| compound | space group | functional | result |
|---|---|---|---|
| Ti₂FeCoSb₂ | R3m | r²SCAN | elastic stiffness constant C11 217 GPa; elastic stiffness constant C12 84.7 GPa; elastic stiffness constant C13 83.2 GPa; elastic stiffness constant C33 223 GPa; elastic stiffness constant C44 78.9 GPa; elastic stiffness constant C14 2.1 GPa |
| C₂₀H₁₄CuN₁₀O₁₄S₄ | P1̄ | r²SCAN+rVV10 | elastic stiffness constant C44 5.7 GPa; elastic stiffness constant C55 15.1 GPa; elastic stiffness constant C66 7.1 GPa; elastic stiffness constant C14 -0.9 GPa; elastic stiffness constant C15 0.2 GPa; elastic stiffness constant C16 -2.0 GPa |
| Zr₄AuAs | P4/mcc | r²SCAN | elastic stiffness constant C11 197 GPa; elastic stiffness constant C12 96.8 GPa; elastic stiffness constant C13 95.5 GPa; elastic stiffness constant C33 189 GPa; elastic stiffness constant C44 78.6 GPa; elastic stiffness constant C66 48.0 GPa |
| YCo3Ga2 | P6/mmm | r²SCAN | elastic stiffness constant C11 211 GPa; elastic stiffness constant C12 103 GPa; elastic stiffness constant C13 83.1 GPa; elastic stiffness constant C33 222 GPa; elastic stiffness constant C44 57.7 GPa |